{"formula": "WMoSe4", "sg": "Pmma, #51", "case": "sheet, 2L", "xc": "r2SCAN+rVV10", "energy of cleavage [J m-2]": 0.37}
{"formula": "InGaSe2", "sg": "P63mc, #186", "case": "sheet, 2L", "xc": "PBE+D3(BJ)", "energy of cleavage [J m-2]": 0.30}
{"formula": "WSSe", "sg": "P-3m1, #164", "case": "sheet, 4L", "xc": "PBE+D3(BJ)", "energy of cleavage [J m-2]": 0.63}
{"formula": "In2SeS", "sg": "R3m, #160", "case": "sheet, 1-layer", "xc": "PBE+D3(BJ)", "energy of cleavage [J m-2]": 0.30}
{"formula": "WMoO6", "sg": "Pmn21", "case": "sheet, 2 layers", "xc": "r2SCAN+rVV10", "remark": "doubtful: it includes the strain energy of another functional's geometry", "energy of cleavage [J m-2]": 0.45}
{"formula": "InAl2GaSe6", "sg": "Cm, #8", "case": "sheet, 1-layer", "xc": "PET-OMAD-S+D3(BJ) (machine-learned potential)", "energy of cleavage [J m-2]": 0.63}
{"formula": "Zn2PBr", "sg": "R3m", "case": "sheet, 2 layers", "xc": "BLYP+D3", "energy of cleavage [J m-2]": 0.48}
{"formula": "Ga2TeSe", "sg": "R3m, #160", "case": "sheet, 1-layer", "xc": "DFT (LDA)", "energy of cleavage [J m-2]": 0.17}
{"formula": "HfVS4", "sg": "C2/m, #12", "case": "sheet, 2L", "xc": "PBE+D3(BJ)", "energy of cleavage [J m-2]": 0.50}
{"formula": "Bi2O2ClBr", "sg": "P21/m, #11", "case": "sheet, 1-layer", "xc": "PBE+D3(BJ)", "energy of cleavage [J m-2]": 0.36}
{"formula": "CuSn3O4", "sg": "I4mm, #107", "case": "sheet, 1-layer", "xc": "DFT (LDA)", "energy of cleavage [J m-2]": 0.47}
{"formula": "BiSbSe3", "sg": "R3m, #160", "case": "sheet, 1-layer", "xc": "SevenNet-l3i5+D3(BJ) (machine-learned potential)", "energy of cleavage [J m-2]": 0.41}
{"formula": "InGaSeTe", "sg": "R3m, #160", "case": "sheet, 1-layer", "xc": "DFT (LDA)", "energy of cleavage [J m-2]": 0.17}
{"formula": "gamma-InSe", "case": "sheet, 2L", "xc": "PBE+D3(BJ)", "energy of cleavage [J m-2]": 0.32}
{"formula": "InGaS2", "sg": "P63mc, #186", "case": "sheet, 3L", "xc": "SevenNet-0+D3(BJ) (machine-learned potential)", "energy of cleavage [J m-2]": 0.29}
{"formula": "TaS2", "sg": "R-3m, #166", "case": "sheet, 5L", "xc": "PBE+D3(BJ)", "energy of cleavage [J m-2]": 0.56}